LDA predicts that AlPSSe3 [P1] has a m_e* of 0.70 m_e. LAK predicts that MoSeTe [Pm] (remark: doubtful) has a m_e* of 0.66 m_e. PBEsol predicts that Cd2Be2S3Se [R3m] has a m_e* of 0.21 m_e. PBEsol predicts that Rb2HfBr4I2 [C2/m] (remark: doubtful) has a m_e* of 1.30 m_e. TASK predicts that CsRbBi2F8 [C2] (remark: doubtful) has a m_e* of 1.29 m_e. r2SCAN gives CdSrICl3 [R3m] a m_e* of 0.56 m_e. r2SCAN gives Rb2LiIrBr6 [P-3m1] a m_e* of 1.01 m_e. HSE06 gives Ga2Al2BAs5 [R3m] a m_e* of 0.13 m_e. EV93 gives Sr2ZnBiAs [Cmc21] (remark: doubtful: the gap is so narrow that the bands may be inverted) a m_e* of 0.55 m_e. PBEsol gives Cd4ZnSe5 [I-4m2] a m_e* of 0.06 m_e. SCAN+rVV10 predicts that Al8AsN7 [F-43m] (remark: doubtful: the gap is so narrow that the bands may be inverted) has a m_e* of 0.28 m_e. r2SCAN gives Mg2HgO3 [P42/mmc] a m_e* of 0.29 m_e. r2SCAN predicts that Cd7S3SeTe3 [R3m] has a m_e* of 0.10 m_e. mTASK predicts that Mg3Sn2ZnO6 [Pm] (remark: doubtful) has a m_e* of 0.75 m_e. PBEsol predicts that CaPbSeO6 [P312] has a m_e* of 0.38 m_e. r2SCAN predicts that Be8SeO7 [P3m1] has a m_e* of 0.59 m_e. PBEsol gives GePtO4 [I41md] a m_e* of 0.44 m_e. PBEsol predicts that ZnIn2SnP4 [I-42m] has a m_e* of 0.06 m_e. r²SCAN+D3(BJ)-ATM gives Rb2CdF4 [I4/mmm] a m_e* of 0.51 m_e. PBEsol gives Cd3Zn3S2Se4 [P3m1] a m_e* of 0.09 m_e. LDA predicts that Cs2TiBr5I [I4mm] (remark: doubtful) has a m_e* of 1.49 m_e. PBEsol predicts that Rb5AgSOTe [P4mm] has a m_e* of 0.37 m_e. r2SCAN predicts that Rb2KAt3 [P-3m1] has a m_e* of 0.29 m_e. PBEsol predicts that Ga2Al3As4P [R3m] (remark: doubtful) has a m_e* of 0.34 m_e. LDA predicts that InGaSSe [Pmn21] has a m_e* of 0.21 m_e. rVV10 predicts that CdGe2SeTe2 [P3m1] (remark: doubtful: the gap is so narrow that the bands may be inverted) has a m_e* of 0.17 m_e. PBEsol predicts that Ga3AlSbP3 [Pm] (remark: doubtful: the gap is so narrow that the bands may be inverted) has a m_e* of 0.19 m_e. r2SCAN gives Li3VS2Se2 [Cmm2] a m_e* of 2.19 m_e. LDA predicts that Bi2Sb2S3Se3 [R3m] has a m_e* of 0.19 m_e. r²SCAN+D3(BJ) predicts that BeZn3O4 [P-4m2] has a m_e* of 0.28 m_e. mBJ gives elpasolite-type Rb2NaAlF6 a m_e* of 0.58 m_e. LDA predicts that AuN2Te [P-1] has a m_e* of 0.73 m_e.